Simulation summary

r2SCAN+rVV10 gives rock-salt ScS (space group Fm-3m) an elongation of the Wulff shape of 1, an equilibrium morphology flatness of 1, an area fraction of the dominant facet family in the Wulff shape of 100 %, a weighted surface energy of the Wulff shape of 0.774 J/m^2 and a formation energy of a 5 nm nanoparticle of -2.024 eV per atom.

r²SCAN gives Ti3N2 (space group R-3c) an elongation of the Wulff shape of 1.1, an equilibrium morphology flatness of 1, a weighted surface energy of the Wulff shape of 2.31 J/m^2, a formation energy of a 5 nm nanoparticle of -1.424 eV per atom and an ECS sphericity of 0.94.

r2SCAN+rVV10 gives Rb10O3Br4 (space group I4/mmm) an elongation of the Wulff shape of 1, an equilibrium morphology flatness of 1.77, an area fraction of the dominant facet family in the Wulff shape of 49 %, a weighted surface energy of the Wulff shape of 0.20 J/m^2, a formation energy of a 5 nm nanoparticle of -1.466 eV per atom and an ECS sphericity of 0.82.

r2SCAN+rVV10 gives Cu5Ge (space group R32) an elongation of the Wulff shape of 1.08, an equilibrium morphology flatness of 1, an area fraction of the dominant facet family in the Wulff shape of 38 %, a weighted surface energy of the Wulff shape of 1.553 J/m^2, a formation energy of a 5 nm nanoparticle of 0.146 eV per atom and an ECS sphericity of 0.94.

r2SCAN+rVV10 gives ordered Cd<sub>0.25</sub>Zn<sub>0.75</sub>S (space group P-43m, No. 215) an elongation of the Wulff shape of 1, an equilibrium morphology flatness of 1, an area fraction of the dominant facet family in the Wulff shape of 98 %, a weighted surface energy of the Wulff shape of 0.649 J/m^2, a formation energy of a 5 nm nanoparticle of -0.799 eV per atom and an ECS sphericity of 0.91.

r2SCAN+rVV10 gives Fe2Ni3 (space group C2/m) an elongation of the Wulff shape of 1.02, an equilibrium morphology flatness of 1.005, a weighted surface energy of the Wulff shape of 2.66 J/m^2, a formation energy of a 5 nm nanoparticle of 0.158 eV per atom and an ECS sphericity of 0.95.

r2SCAN+U gives beta-CrPO4 (space group Cmcm) an elongation of the Wulff shape of 1.16, an equilibrium morphology flatness of 1.2, an area fraction of the dominant facet family in the Wulff shape of 50 %, a weighted surface energy of the Wulff shape of 1.12 J/m^2, a formation energy of a 5 nm nanoparticle of -2.370 eV per atom and an ECS sphericity of 0.90.

r2SCAN+rVV10 predicts that CdZn7Se8 (space group F-43m) has an elongation of the Wulff shape of 1, an equilibrium morphology flatness of 1, an area fraction of the dominant facet family in the Wulff shape of 97 %, a weighted surface energy of the Wulff shape of 0.536 J/m^2, a formation energy of a 5 nm nanoparticle of -0.703 eV per atom and an ECS sphericity of 0.91.

r²SCAN gives TaS (space group P-6m2) (remark: with most of the surface rearranged) an elongation of the Wulff shape of 1, an equilibrium morphology flatness of 1.08, an area fraction of the dominant facet family in the Wulff shape of 72 %, a weighted surface energy of the Wulff shape of 0.68 J/m^2, a formation energy of a 5 nm nanoparticle of -0.716 eV per atom and an ECS sphericity of 0.93.

r²SCAN predicts that CuLaPbS<sub>3</sub> (space group Pnma, No. 62) has an elongation of the Wulff shape of 1.14, an equilibrium morphology flatness of 1.04, an area fraction of the dominant facet family in the Wulff shape of 29 %, a weighted surface energy of the Wulff shape of 0.433 J/m^2, a formation energy of a 5 nm nanoparticle of -1.262 eV per atom and an ECS sphericity of 0.90.

r2SCAN+rVV10 predicts that In<sub>2</sub>Ir<sub>2</sub>Ac (space group I4/mmm, No. 139) has an elongation of the Wulff shape of 1.13, an equilibrium morphology flatness of 1, an area fraction of the dominant facet family in the Wulff shape of 42 %, a weighted surface energy of the Wulff shape of 1.32 J/m^2, a formation energy of a 5 nm nanoparticle of -0.310 eV per atom and an ECS sphericity of 0.95.

r²SCAN predicts that ZnPd<sub>6</sub>La<sub>2</sub> (space group P-3m1, No. 164) has an elongation of the Wulff shape of 1, an equilibrium morphology flatness of 1.23, an area fraction of the dominant facet family in the Wulff shape of 22 %, a weighted surface energy of the Wulff shape of 1.269 J/m^2, a formation energy of a 5 nm nanoparticle of -0.613 eV per atom and an ECS sphericity of 0.96.